Simulation summary

With transition-state theory on ωB97M-V//r2SCAN+rVV10, we obtain for the ligand transfer F* + Zn(CH3)2 → CH3* + ZnF(CH3), which hands CH3 to a top Al atom (originally bonded to 2 O and 2 F) on amorphous-phase Al$_{2}$O$_{3}$, θ(F) = 7.2 nm⁻² (surface unit cell of 1.11 nm²) (remark: r2SCAN+rVV10 missed its lab check on barriers; one patch of a glass that a learned potential made; the products lie above the transition state; the surface is metastable, as it has a lower form) a log10 of the rate of crossing the barrier in s⁻¹ (from the gas at 1 Torr, per free site, 150 °C) of 1.5, a log10 of the rate of crossing the barrier in s⁻¹ (from the gas at 1 Torr, per free site, 250 °C) of 1.5, a log10 of the rate of crossing the barrier in s⁻¹ (from the gas at 1 Torr, per free site, 350 °C) of 1.5, a log10 of the rate constant of crossing the barrier in s⁻¹ (from the adsorbed state, 150 °C) of 5.8, a log10 of the rate constant of crossing the barrier in s⁻¹ (from the adsorbed state, 250 °C) of 7.0 and a log10 of the rate constant of crossing the barrier in s⁻¹ (from the adsorbed state, 350 °C) of 7.8.

With transition-state theory on r2SCAN+rVV10, we obtain for the etch step (*O)SiF3 + H2O(g) → *OH + SiF3(OH)(g) (H2O breaking the last Si-O back bond; once the site has reacted with 2 HF) on a-SiO$_{2}$ with a free-OH surface coverage of 1.4 groups/nm² (reaction site: Si, initial bonds to F: 1.56, 1.57 and 1.58 Å, to O: 1.59 Å, bond broken: 1.59 Å, cell area: 1.45 nm²) (remark: this method missed its lab check on barriers; a higher saddle may lie on the way; one patch of a glass that a learned potential made; one site of one small amorphous model; the surface is metastable, as it has a lower form) a log10 of the rate of crossing the barrier in s⁻¹ (from the gas at 1 Torr, per free site, 25 °C) of -4.2, a log10 of the rate of crossing the barrier in s⁻¹ (from the gas at 1 Torr, per free site, 250 °C) of -1.8, a log10 of the rate of crossing the barrier in s⁻¹ (from the gas at 1 Torr, per free site, 600 °C) of -0.4, a log10 of the rate constant of crossing the barrier in s⁻¹ (from the adsorbed state, 25 °C) of -2.0, a log10 of the rate constant of crossing the barrier in s⁻¹ (from the adsorbed state, 250 °C) of 4.3 and a log10 of the rate constant of crossing the barrier in s⁻¹ (from the adsorbed state, 600 °C) of 7.7.

Calculations on the etch step (*Si)(*SiH)2Si(NH2) + H2O(g) → (*Si)(*SiH)Si(NH2)(OH) + *SiH2 (H2O breaking the Si-Si chain bond) on Si(110):H (1 H per top Si) (1.25 nm² supercell) with transition-state theory on rev-vdW-DF2//r2SCAN+rVV10 (remark: r2SCAN+rVV10 missed its lab check on barriers) yield a log10 of the rate of crossing the barrier in s⁻¹ (from the gas at 1 Torr, per free site, 25 °C) of -27.7, a log10 of the rate of crossing the barrier in s⁻¹ (from the gas at 1 Torr, per free site, 250 °C) of -15.1, a log10 of the rate of crossing the barrier in s⁻¹ (from the gas at 1 Torr, per free site, 600 °C) of -8.2, a log10 of the rate constant of crossing the barrier in s⁻¹ (from the adsorbed state, 25 °C) of -22.5 and a log10 of the rate constant of crossing the barrier in s⁻¹ (from the adsorbed state, 250 °C) of -8.3.

Calculations on the etch step (*N)3SiF + HF(g) → (*N)2SiF2 + *NH (HF breaking the Si-N back bond, with a neighbouring group of the surface as the proton's relay) on β-Si3N4(10-10) with 4.5 NH2 and 4.5 NH per nm² (1.32 nm² cell) with transition-state theory on HSE06-D3(BJ)//r2SCAN+rVV10 with a ωB97M-V cluster correction (remark: r2SCAN+rVV10 missed its lab check on barriers) yield a log10 of the rate of crossing the barrier in s⁻¹ (from the gas at 1 Torr, per free site, 250 °C) of -10.2, a log10 of the rate of crossing the barrier in s⁻¹ (from the gas at 1 Torr, per free site, 600 °C) of -5.0, a log10 of the rate constant of crossing the barrier in s⁻¹ (from the adsorbed state, 25 °C) of -23.5, a log10 of the rate constant of crossing the barrier in s⁻¹ (from the adsorbed state, 250 °C) of -8.0 and a log10 of the rate constant of crossing the barrier in s⁻¹ (from the adsorbed state, 600 °C) of 0.2.

Calculations on the reaction O-Zr(C5H5)(NMe2)2* + H2O → O-Zr(C5H5)(NMe2)(OH)* + HNMe2 (co-reactant's ligand exchange; following O-H* + ZrCp(NMe2)3 → O-Zr(C5H5)(NMe2)2* + HNMe2; the grafted Zr is bonded to two O and one OH of the surface) on monoclinic HfO$_{2}$(001) hydroxylated to 7.6 bridging OH/nm² (1.06 nm² surface cell) with transition-state theory on rev-vdW-DF2//r2SCAN+rVV10 (remark: r2SCAN+rVV10 missed its lab check on barriers; a higher saddle may lie on the way; the barrier may be largely the molecule's release from another site) yield a log10 of the rate of crossing the barrier in s⁻¹ (from the gas at 1 Torr, per free site, 100 °C) of 1.1, a log10 of the rate of crossing the barrier in s⁻¹ (from the gas at 1 Torr, per free site, 200 °C) of 1.3, a log10 of the rate of crossing the barrier in s⁻¹ (from the gas at 1 Torr, per free site, 300 °C) of 1.5, a log10 of the rate of crossing the barrier in s⁻¹ (from the gas at 1 Torr, per free site, 400 °C) of 1.6, a log10 of the rate constant of crossing the barrier in s⁻¹ (from the adsorbed state, 100 °C) of 1.7 and a log10 of the rate constant of crossing the barrier in s⁻¹ (from the adsorbed state, 200 °C) of 4.1.

With transition-state theory on r2SCAN+rVV10, we obtain for the reaction PH3(g) + Cl* → PH2* + HCl(g) (exchange with a surface group; the molecule's H atom bonds to the surface group's Cl atom, and the rest of the molecule stays on the surface) at a surface Ga atom on otherwise bare GaP(110) surface (with H bound to one P next to the site, in a cell of 1.25 nm²) (remark: not checked against measurements; the barrier may be largely the molecule's release from another site; the products lie above the transition state; the saddle may be that of another motion) a log10 of the rate of crossing the barrier in s⁻¹ (from the gas at 1 Torr, per free site, 400 °C) of -2.3, a log10 of the rate of crossing the barrier in s⁻¹ (from the gas at 1 Torr, per free site, 550 °C) of -1.3, a log10 of the rate of crossing the barrier in s⁻¹ (from the gas at 1 Torr, per free site, 700 °C) of -0.7, a log10 of the rate constant of crossing the barrier in s⁻¹ (from the adsorbed state, 400 °C) of 0.3, a log10 of the rate constant of crossing the barrier in s⁻¹ (from the adsorbed state, 550 °C) of 2.7 and a log10 of the rate constant of crossing the barrier in s⁻¹ (from the adsorbed state, 700 °C) of 4.3.

With transition-state theory on HSE06-D3(BJ)//r2SCAN+rVV10, we obtain for the reaction AsH3(g) → AsH2* + H* (dissociative adsorption; AsH2 goes to the Ga atom and H to the As atom) at two bonded surface atoms (bare Ga and bare As) on clean In0.5Ga0.5As(110) (1.46 nm² cell) (remark: r2SCAN+rVV10 missed its lab check on barriers; one random arrangement of the alloy) a log10 of the rate of crossing the barrier in s⁻¹ (from the gas at 1 Torr, per free site, 400 °C) of -0.4, a log10 of the rate of crossing the barrier in s⁻¹ (from the gas at 1 Torr, per free site, 550 °C) of 0.3, a log10 of the rate of crossing the barrier in s⁻¹ (from the gas at 1 Torr, per free site, 700 °C) of 0.8, a log10 of the rate constant of crossing the barrier in s⁻¹ (from the adsorbed state, 400 °C) of 4.3, a log10 of the rate constant of crossing the barrier in s⁻¹ (from the adsorbed state, 550 °C) of 5.8 and a log10 of the rate constant of crossing the barrier in s⁻¹ (from the adsorbed state, 700 °C) of 6.9.

Calculations on the ligand transfer F* + BCl3 → Cl* + BFCl2, which hands Cl to a top Mg atom (originally bonded to 5 F; already with 1 Cl in place of as many F) on MgF$_{2}$(110) facet (surface unit cell of 1.58 nm²) with transition-state theory on HSE06-D3(BJ)//r2SCAN+rVV10 (remark: r2SCAN+rVV10 missed its lab check on barriers; a lower path may exist; the products lie above the transition state) yield a log10 of the rate of crossing the barrier in s⁻¹ (from the gas at 1 Torr, per free site, 250 °C) of 1.1, a log10 of the rate of crossing the barrier in s⁻¹ (from the gas at 1 Torr, per free site, 350 °C) of 1.1, a log10 of the rate constant of crossing the barrier in s⁻¹ (from the adsorbed state, 150 °C) of 0.8, a log10 of the rate constant of crossing the barrier in s⁻¹ (from the adsorbed state, 250 °C) of 3.2 and a log10 of the rate constant of crossing the barrier in s⁻¹ (from the adsorbed state, 350 °C) of 4.8.